Computed values

We ran RPBE//rev-vdW-DF2 on the reaction HCOOH* → COOH* + H* on Ir(211) precovered with 1.6 acac per nm² (1.82 nm² cell, acac: acetylacetonate) (remark: the layer has a lower arrangement that the search missed; counts from the reactant's rearranged layer; the top may be too high, as its layer is in a higher form than the reactant's; the search may have missed a lower arrangement of the layer; any barrier to entering the layer is left out) and found that its transition-state energy referenced to the vapour-phase reactant is 0.01 eV.

We ran r²SCAN+rVV10 on the polar Pca2₁ phase of Hf0.5Zr0.5O2 with 12.5 cat.% Sc and compensating vacancies on 3.12% of O sites ((001) epitaxial film, biaxial strain of -2%, alloy modelled by one Hf14Zr14Sc4O62 SQS, spatially uniform switching by oxygen transit through the metal planes, via Pbcm) (remark: not checked against measurements; the polar phase is strongly distorted) and found that its ferroelectric switching barrier is 162.5 meV per formula unit, its energy difference between the reversed and initial states at fixed dopant positions is 19.0 meV per formula unit and its spontaneous polarisation along c, taken as half the switched charge is 75.4 μC cm⁻².

We ran transition-state theory on RPBE with r²SCAN+rVV10's prefactor on an isolated Co adatom on Ta(110) whose top layer contains Ga at a fraction of 1/4 (remark: not checked against measurements; the added element's arrangement is assumed) and found that its hop frequency per pathway in the easiest direction at 25 °C is 0.0012 s⁻¹, its hop frequency per pathway in the easiest direction at 100 °C is 1.8 s⁻¹, its hop frequency per pathway in the easiest direction at 250 °C is 7300 s⁻¹ and its hop frequency per pathway in the easiest direction at 400 °C is 730000 s⁻¹.

When an O atom (bonded to 1 Ga and 2 Zn; to 1 Ga and 3 Zn without the defect; 3.87 Å from the defect) at interstitial H (charge -1; as a hydroxyl; nearest metals Zn at 2.3 Å, Zn at 2.5 Å, Zn at 2.8 Å, Zn at 3.0 Å and Zn at 3.4 Å) in amorphous Ga-Zn oxide (Ga:Zn = 1:5) is calculated with LAK on r²SCAN geometries (remark: such values missed their lab check; a learned potential made the glass; metals trap two of the electrons, and in HSE06 such forms are almost never as stable as charge +1; includes a lasting rearrangement of the glass), the C_Q(¹⁷O) is 4.66 MHz.

We ran BEEF-vdW on rescaled rev-vdW-DF2 geometries on inward diffusion of F at the Si-terminated TaSi2(10-12) surface (the most weakly bound atom of an adsorbed layer of 9.8 F atoms/nm² (10 per cell), with the others left on the surface, from its most stable site on the surface to that up to 2.15 Å deep) (remark: not checked against measurements; the layer reconstructs the surface, and other reconstructions may be lower; metastable, as a structure with a displaced host atom lies lower; a lower minimum on the outer side makes the barrier from there higher; the saddle leads to a state with another adatom moved) and found that its energy barrier for the entire pathway, neglecting zero-point vibrational energy is 3.30 eV.

We ran a mean-field microkinetic model on r²SCAN+rVV10//rev-vdW-DF2 (worse than guessing on published processes) on a three-step thermal ALD process for MoSi2 with a MoCl4 dose, a Si2Cl6 dose and a H2 dose, in that order, on Mo/Si-terminated tetragonal MoSi2(110) (doses: 10 Pa for 2 s then 100 Pa for 10 s then 100 Pa for 10 s, with 5 s purges) (remark: this model missed its lab check; some by-products' volatility is assumed; a dose's limit may be the assumed depth at some temperatures; near this end, the outcome rests on a by-product's vapour pressure, which is very unsure) and found that its ALD process window, max. temperature (50–400 °C scanned) is 400 °C.

When the band of the W-C stretch of CH bonded to two C and W (mixed with the symmetric W-C stretch of CH bonded to two C and two W; C-C stretch of CH bonded to two C and W; the lower in wavenumber of 2 such; one mode per cell) at the reacting site after the step RuCp2 → Ru(C5H5)* + C5H5* on clean W(110) (1.1 nm² supercell) is calculated with r²SCAN+rVV10 (remark: the product may have lower forms), the mean bond length ⟨r⟩ of the stretching bonds is 2.142 Å, the k∥ (Cartesian, interatomic, along the bond) is 9.2 eV/Å² and the band composition (share of the assigned motion) is 43 %.

We ran HSE06 on Gd,F-codoped polar orthorhombic HfO2 (Pca2₁) with Gd on 12.5% of cation sites and F on 6.25% of anion sites (zero stress, one Hf28Gd4O60F4 special quasirandom structure (SQS)) and found that its average low-frequency dielectric constant at constant strain is 20.5, its εa at fixed strain (static, long axis) is 18.4, its low-frequency dielectric constant along [010], clamped cell is 21.3 and its static k value along the polar c axis at fixed strain is 21.8.